Relaxed structures from a DFT study of N on As's site at the B core of the 30° Shockley partial in BAs (F-43m)

They can include metastable forms and reference structures, such as a clean host or a free molecule. Learned potentials proposed many of the starting structures, and made any amorphous part.

The defect in the perfect supercell (As287B288N, charge -2, net moment 0.5 μB), relaxed in r2SCAN:
576
Lattice="17.5808 -16.5754 0 17.5808 16.5754 0 0 0 13.5337" pbc="T T T"
As 17.573 -14.511 0.002
B 19.528 -13.815 0.001
As 13.673 -11.749 -0.001
As 19.533 -11.742 0
B 15.624 -11.055 0
B 21.487 -11.047 0
As 9.768 -8.982 -0.001
As 15.628 -8.982 -0.001
B 11.721 -8.29 0
As 11.721 -6.217 0
B 7.813 -5.525 0.001
B 13.674 -5.525 -0.001
As 7.812 -3.452 0.002
As 31.241 -3.476 0.031
B 3.901 -2.762 0.004
B 9.765 -2.76 0
As 3.903 -0.689 0.003
As 9.765 -0.687 0.001
As 33.192 -0.708 0.005
B 5.857 0.004 0.002
B 11.719 0.004 0
B 35.148 -0.007 0.003
As 5.859 2.077 0.001
As 11.719 2.078 0.001
B 7.813 2.771 0
B 13.673 2.769 0.001
B 31.249 2.753 0.001
As 7.817 4.846 0
As 13.673 4.842 0.004
As 19.536 4.833 0
B 9.769 5.542 0.001
B 15.629 5.527 0.004
As 9.777 7.619 0.003
As 15.628 7.598 0.009
As 21.489 7.595 0.002
B 11.726 8.306 0.013
B 17.582 8.287 0.007
B 23.442 8.286 0
As 11.737 10.38 0.03
As 17.58 10.359 0.01
As 23.441 10.359 0.003
B 13.692 11.037 0.042
B 19.533 11.049 0.006
As 19.527 13.121 0.006
B 15.613 13.801 0.015
B 24.487 -2.772 1.637
B 26.404 -0.064 1.638
B 16.6 -13.817 1.694
As 16.603 -11.744 1.692
As 22.465 -11.738 1.692
B 12.697 -11.056 1.69
B 18.557 -11.051 1.691
As 12.698 -8.982 1.691
As 18.56 -8.978 1.69
As 24.423 -8.973 1.691
B 8.791 -8.289 1.691
B 14.651 -8.29 1.691
B 20.514 -8.286 1.689
As 8.79 -6.216 1.692
As 14.652 -6.217 1.69
As 20.518 -6.213 1.686
As 26.384 -6.21 1.69
B 10.744 -5.525 1.692
B 16.605 -5.525 1.688
B 22.473 -5.525 1.682
B 28.349 -5.537 1.726
As 4.88 -3.452 1.695
As 10.742 -3.452 1.692
As 16.607 -3.453 1.687
As 22.506 -3.456 1.66
As 28.355 -3.475 1.683
B 6.834 -2.761 1.694
B 12.696 -2.76 1.69
B 18.562 -2.764 1.683
B 30.297 -2.782 1.727
As 0.969 -0.694 1.696
As 6.834 -0.688 1.693
As 12.696 -0.687 1.691
As 18.561 -0.692 1.685
As 24.44 -0.707 1.666
As 30.278 -0.705 1.692
B 2.924 -0.001 1.695
B 8.788 0.004 1.692
B 14.65 0.003 1.69
B 20.517 -0.003 1.681
B 32.227 -0.009 1.697
As 26.388 2.033 1.662
As 2.926 2.072 1.693
As 8.789 2.078 1.692
As 14.65 2.076 1.692
As 20.515 2.069 1.685
As 32.229 2.064 1.693
B 4.881 2.765 1.693
B 10.743 2.77 1.692
B 16.605 2.763 1.691
B 22.469 2.757 1.682
B 28.328 2.753 1.684
As 10.744 4.844 1.694
As 16.605 4.835 1.695
As 22.467 4.83 1.688
As 28.325 4.826 1.689
B 6.838 5.531 1.692
B 12.699 5.531 1.698
B 18.559 5.524 1.693
B 24.421 5.52 1.685
As 12.701 7.604 1.703
As 18.559 7.596 1.697
As 24.419 7.594 1.69
B 8.796 8.295 1.695
B 14.658 8.283 1.708
B 20.512 8.287 1.695
As 14.665 10.349 1.717
As 20.511 10.359 1.697
B 16.611 11.045 1.709
B 22.464 11.051 1.695
As 16.6 13.116 1.705
B 18.553 13.809 1.701
As 17.578 -14.506 3.386
B 19.531 -13.813 3.386
As 13.674 -11.746 3.383
As 19.534 -11.741 3.384
B 15.627 -11.053 3.384
B 21.487 -11.049 3.383
As 9.768 -8.982 3.382
As 15.628 -8.98 3.382
As 21.49 -8.976 3.382
B 11.721 -8.29 3.382
B 17.582 -8.288 3.381
B 23.444 -8.285 3.382
As 11.721 -6.217 3.383
As 17.584 -6.215 3.38
As 23.448 -6.213 3.377
B 7.813 -5.524 3.385
B 13.674 -5.525 3.382
B 19.538 -5.525 3.377
B 25.403 -5.526 3.378
As 7.811 -3.452 3.386
As 13.673 -3.452 3.381
As 19.547 -3.454 3.368
As 25.411 -3.455 3.36
As 31.266 -3.459 3.411
B 3.903 -2.763 3.389
B 9.765 -2.76 3.384
B 15.627 -2.761 3.378
B 21.51 -2.766 3.358
B 27.363 -2.773 3.357
As 3.902 -0.69 3.387
As 9.765 -0.687 3.384
As 15.627 -0.688 3.381
As 21.498 -0.695 3.368
As 27.356 -0.706 3.361
As 33.206 -0.696 3.391
B 5.856 0.002 3.386
B 11.719 0.004 3.383
B 17.582 0 3.377
B 23.455 -0.01 3.361
B 29.305 -0.009 3.38
As 5.858 2.074 3.385
As 11.719 2.077 3.385
As 17.582 2.072 3.381
As 23.449 2.063 3.369
As 29.302 2.064 3.38
B 25.405 2.741 3.36
B 7.812 2.767 3.385
B 13.673 2.766 3.386
B 19.536 2.761 3.378
B 31.254 2.757 3.384
As 7.814 4.839 3.385
As 13.674 4.838 3.39
As 19.536 4.833 3.383
As 25.4 4.821 3.371
B 9.768 5.53 3.387
B 15.63 5.523 3.39
B 21.49 5.523 3.38
B 27.35 5.521 3.379
As 9.77 7.601 3.388
As 15.631 7.593 3.396
As 21.489 7.596 3.385
B 11.727 8.285 3.4
B 17.584 8.285 3.392
B 23.442 8.287 3.382
As 11.729 10.351 3.41
As 17.586 10.357 3.397
As 23.441 10.36 3.386
B 13.682 11.044 3.404
B 19.537 11.049 3.393
As 19.531 13.121 3.393
B 15.633 13.807 3.402
B 17.577 16.572 3.389
B 16.601 -13.815 5.078
As 16.603 -11.743 5.076
As 22.464 -11.739 5.076
B 12.698 -11.053 5.075
B 18.557 -11.051 5.076
As 12.698 -8.981 5.075
As 18.559 -8.978 5.074
As 24.42 -8.974 5.076
B 8.792 -8.289 5.074
B 14.651 -8.289 5.074
B 20.512 -8.287 5.073
As 8.791 -6.216 5.076
As 14.652 -6.216 5.073
As 20.514 -6.215 5.07
As 26.375 -6.213 5.076
B 10.744 -5.525 5.075
B 16.605 -5.525 5.071
B 22.468 -5.525 5.068
B 28.33 -5.526 5.088
As 4.878 -3.453 5.082
As 10.743 -3.452 5.075
As 16.606 -3.452 5.067
As 22.469 -3.453 5.058
As 28.327 -3.455 5.053
B 6.833 -2.761 5.079
B 12.697 -2.76 5.074
B 18.561 -2.763 5.061
B 24.423 -2.766 5.051
B 30.28 -2.769 5.09
As 0.972 -0.693 5.083
As 6.833 -0.689 5.078
As 12.696 -0.687 5.075
As 18.561 -0.691 5.066
As 24.422 -0.694 5.059
As 30.277 -0.697 5.078
B 2.926 0 5.08
B 8.787 0.003 5.077
B 14.65 0.004 5.075
B 20.515 -0.003 5.061
B 26.376 -0.005 5.052
B 32.229 -0.005 5.081
As 2.927 2.072 5.078
As 8.788 2.076 5.077
As 14.649 2.077 5.078
As 20.514 2.069 5.067
As 26.373 2.066 5.06
As 32.229 2.067 5.078
B 4.881 2.764 5.077
B 10.742 2.768 5.078
B 16.605 2.762 5.075
B 22.468 2.759 5.063
B 28.326 2.758 5.07
As 10.743 4.84 5.08
As 16.605 4.833 5.08
As 22.467 4.831 5.069
As 28.325 4.83 5.072
B 6.837 5.529 5.077
B 12.698 5.529 5.085
B 18.559 5.524 5.077
B 24.421 5.521 5.064
As 12.699 7.598 5.092
As 18.559 7.596 5.083
As 24.419 7.594 5.071
B 8.793 8.292 5.079
B 14.654 8.286 5.088
B 20.512 8.287 5.079
As 14.653 10.357 5.093
As 20.512 10.359 5.083
B 16.607 11.048 5.089
B 22.465 11.05 5.08
As 16.604 13.119 5.094
B 18.555 13.81 5.088
As 25.393 -3.45 6.747
B 21.479 -2.763 6.746
B 27.348 -2.763 6.73
As 27.344 -0.691 6.748
B 25.393 2.769 6.748
As 17.576 -14.507 6.771
B 19.53 -13.814 6.77
As 13.673 -11.745 6.768
As 19.533 -11.741 6.768
B 15.626 -11.053 6.768
B 21.487 -11.049 6.768
As 9.768 -8.98 6.766
As 15.628 -8.98 6.767
As 21.489 -8.976 6.766
B 11.722 -8.289 6.767
B 17.581 -8.288 6.766
B 23.443 -8.284 6.766
As 11.721 -6.216 6.767
As 17.582 -6.216 6.764
As 23.444 -6.212 6.763
B 7.814 -5.525 6.768
B 13.675 -5.525 6.765
B 19.535 -5.525 6.761
B 25.397 -5.521 6.764
As 7.812 -3.452 6.769
As 13.675 -3.452 6.765
As 19.531 -3.453 6.754
As 31.244 -3.455 6.79
B 3.898 -2.763 6.777
B 9.766 -2.76 6.768
B 15.629 -2.762 6.762
As 3.901 -0.69 6.773
As 9.765 -0.687 6.768
As 15.628 -0.689 6.764
As 21.488 -0.692 6.753
As 33.2 -0.695 6.777
B 5.856 0.002 6.771
B 11.719 0.005 6.768
B 17.583 -0.001 6.761
B 23.44 0 6.75
B 29.298 -0.005 6.766
B 35.154 -0.004 6.774
As 5.857 2.075 6.77
As 11.719 2.079 6.77
As 17.583 2.071 6.765
As 23.442 2.071 6.755
As 29.299 2.066 6.765
B 7.811 2.768 6.769
B 13.672 2.771 6.773
B 19.537 2.76 6.762
B 31.252 2.758 6.769
As 7.813 4.84 6.769
As 13.671 4.847 6.78
As 19.537 4.832 6.767
As 25.394 4.836 6.756
B 9.767 5.534 6.772
B 15.628 5.527 6.773
B 21.491 5.522 6.764
B 27.349 5.523 6.764
As 9.768 7.606 6.774
As 15.627 7.598 6.779
As 21.49 7.595 6.769
B 11.72 8.3 6.781
B 17.581 8.288 6.776
B 23.443 8.285 6.766
As 11.718 10.37 6.788
As 17.58 10.36 6.781
As 23.442 10.358 6.769
B 13.674 11.05 6.782
B 19.533 11.049 6.776
As 19.522 13.121 6.783
B 15.616 13.808 6.783
As 22.451 -3.45 8.435
As 28.301 -3.438 8.433
B 24.393 -2.761 8.428
As 24.415 -0.689 8.439
B 20.514 -0.002 8.45
B 26.361 0.021 8.429
As 26.364 2.082 8.437
B 16.597 -13.818 8.462
As 16.602 -11.745 8.46
As 22.464 -11.737 8.46
B 12.697 -11.055 8.459
B 18.555 -11.052 8.46
As 12.698 -8.981 8.459
As 18.558 -8.979 8.458
As 24.422 -8.969 8.46
B 8.792 -8.289 8.458
B 14.651 -8.29 8.459
B 20.512 -8.287 8.458
B 26.374 -8.272 8.464
As 8.791 -6.216 8.46
As 14.652 -6.217 8.457
As 20.514 -6.215 8.454
As 26.375 -6.201 8.464
B 10.744 -5.525 8.459
B 16.605 -5.526 8.456
B 22.466 -5.522 8.453
B 28.325 -5.5 8.475
As 4.88 -3.453 8.464
As 10.744 -3.452 8.459
As 16.606 -3.453 8.455
B 6.834 -2.761 8.462
B 12.698 -2.761 8.457
B 18.559 -2.764 8.451
B 30.254 -2.772 8.476
As 0.964 -0.695 8.469
As 6.835 -0.687 8.462
As 12.697 -0.688 8.459
As 18.56 -0.692 8.453
As 30.265 -0.701 8.466
B 2.921 -0.002 8.465
B 8.788 0.005 8.461
B 14.651 0.003 8.457
B 32.218 -0.009 8.467
As 2.925 2.071 8.463
As 8.79 2.079 8.461
As 14.651 2.076 8.461
As 20.514 2.07 8.453
As 32.224 2.063 8.463
B 4.88 2.765 8.461
B 10.743 2.773 8.462
B 16.606 2.763 8.458
B 22.467 2.76 8.451
B 28.322 2.758 8.455
As 10.743 4.849 8.466
As 16.605 4.835 8.463
As 22.467 4.832 8.455
As 28.325 4.83 8.457
B 6.837 5.533 8.461
B 18.559 5.524 8.46
B 24.42 5.523 8.454
B 12.691 5.551 8.475
As 12.687 7.636 8.489
As 18.558 7.596 8.465
As 24.419 7.595 8.458
B 14.65 8.294 8.47
B 20.512 8.286 8.462
As 14.647 10.362 8.475
As 20.511 10.359 8.465
B 16.598 11.049 8.471
B 22.464 11.049 8.462
As 16.564 13.118 8.491
B 18.532 13.81 8.478
B 27.224 -2.676 9.934
As 9.768 -8.981 10.15
B 17.58 -8.29 10.149
As 17.582 -6.217 10.148
As 23.453 -6.204 10.148
B 13.674 -5.525 10.149
B 19.536 -5.526 10.146
As 13.675 -3.452 10.149
As 19.538 -3.454 10.144
As 25.383 -3.437 10.109
B 15.628 -2.762 10.147
B 21.491 -2.765 10.139
As 15.628 -0.689 10.148
As 21.492 -0.693 10.141
As 27.328 -0.688 10.11
B 17.583 -0.001 10.146
B 23.445 -0.004 10.139
As 17.582 2.071 10.149
As 23.445 2.068 10.142
As 29.294 2.055 10.15
B 19.537 2.761 10.147
B 25.398 2.758 10.141
As 25.396 4.83 10.146
B 21.49 5.523 10.149
B 27.349 5.522 10.149
As 17.57 -14.513 10.155
B 19.526 -13.816 10.154
As 13.671 -11.751 10.152
As 19.532 -11.742 10.152
B 15.623 -11.057 10.152
B 21.487 -11.046 10.151
As 15.627 -8.983 10.15
As 21.493 -8.973 10.151
B 11.721 -8.289 10.15
B 23.447 -8.274 10.151
As 11.721 -6.216 10.15
B 7.814 -5.525 10.152
B 25.404 -5.5 10.152
As 7.812 -3.452 10.152
As 31.139 -3.47 10.22
B 3.9 -2.762 10.155
B 9.766 -2.76 10.151
As 3.902 -0.689 10.155
As 9.766 -0.687 10.151
As 33.181 -0.707 10.164
B 5.857 0.004 10.153
B 11.72 0.005 10.15
B 29.28 -0.02 10.154
B 35.142 -0.01 10.16
As 5.86 2.078 10.153
As 11.72 2.078 10.152
B 31.244 2.749 10.153
B 7.813 2.773 10.153
B 13.673 2.77 10.152
As 7.817 4.849 10.153
As 13.672 4.845 10.157
As 19.536 4.833 10.151
B 9.769 5.548 10.157
B 15.628 5.529 10.155
As 9.773 7.628 10.162
As 15.626 7.601 10.16
As 21.489 7.595 10.152
B 17.581 8.288 10.157
B 23.443 8.286 10.151
B 11.705 8.361 10.193
As 17.577 10.36 10.161
As 23.441 10.359 10.153
As 11.698 10.474 10.218
B 19.531 11.049 10.157
B 13.67 11.053 10.156
As 19.525 13.121 10.16
B 15.554 13.803 10.195
B 16.583 -13.836 11.845
As 16.594 -11.755 11.843
As 22.472 -11.727 11.843
B 12.696 -11.055 11.842
B 18.551 -11.058 11.842
As 12.697 -8.982 11.842
As 18.556 -8.982 11.841
As 24.444 -8.937 11.843
B 8.792 -8.289 11.842
B 14.65 -8.29 11.842
B 20.511 -8.288 11.84
B 26.413 -8.214 11.847
As 8.791 -6.216 11.843
As 14.651 -6.217 11.841
As 20.515 -6.215 11.837
B 10.744 -5.525 11.842
B 16.605 -5.526 11.839
B 22.469 -5.524 11.837
As 4.88 -3.453 11.846
As 10.743 -3.452 11.842
As 16.606 -3.453 11.839
As 22.48 -3.454 11.829
B 6.834 -2.761 11.844
B 12.697 -2.761 11.841
B 18.561 -2.764 11.836
B 24.439 -2.771 11.818
As 0.968 -0.693 11.848
As 6.835 -0.687 11.844
As 12.697 -0.687 11.842
As 18.561 -0.692 11.837
As 24.43 -0.7 11.826
B 32.176 -0.065 11.85
B 2.924 0.001 11.846
B 8.789 0.005 11.843
B 14.651 0.003 11.84
B 20.515 -0.003 11.834
B 26.386 -0.019 11.819
As 32.202 2.032 11.845
As 2.928 2.075 11.844
As 8.79 2.079 11.843
As 14.65 2.076 11.843
As 20.514 2.069 11.837
As 26.376 2.055 11.831
B 4.885 2.772 11.843
B 10.743 2.772 11.843
B 16.605 2.763 11.841
B 22.468 2.759 11.835
B 28.325 2.755 11.839
As 10.744 4.846 11.845
As 16.605 4.836 11.845
As 22.467 4.831 11.84
As 28.325 4.827 11.84
B 12.696 5.54 11.847
B 18.559 5.524 11.843
B 24.421 5.521 11.839
B 6.85 5.552 11.843
As 18.558 7.597 11.847
As 24.419 7.594 11.842
B 20.512 8.287 11.845
As 20.51 10.359 11.848
B 22.464 11.05 11.845
B 18.544 13.81 11.849
As 26.439 -6.1 11.851
As 30.192 -0.795 11.853
As 12.694 7.617 11.856
B 14.652 8.294 11.853
As 14.646 10.364 11.859
B 16.599 11.048 11.854
As 16.585 13.119 11.858
B 28.406 -5.144 11.978
B 29.946 -2.967 11.98
N 28.563 -3.622 12.244
B 27.636 -2.967 13.307
As 21.493 -8.976 13.531
B 17.581 -8.289 13.532
B 23.446 -8.279 13.532
As 17.583 -6.216 13.531
As 23.451 -6.211 13.529
B 19.537 -5.526 13.529
B 25.397 -5.522 13.526
As 13.674 -3.452 13.532
As 19.543 -3.454 13.526
As 25.509 -3.469 13.457
B 15.628 -2.762 13.53
B 21.501 -2.766 13.518
As 27.401 -0.794 13.458
As 15.628 -0.689 13.531
As 21.497 -0.694 13.523
B 17.583 0 13.529
B 23.453 -0.009 13.517
B 29.299 -0.005 13.528
As 17.582 2.072 13.532
As 23.447 2.064 13.524
As 29.301 2.06 13.531
B 19.537 2.761 13.53
B 25.402 2.75 13.52
As 25.398 4.825 13.529
B 21.49 5.523 13.532
B 27.349 5.521 13.531
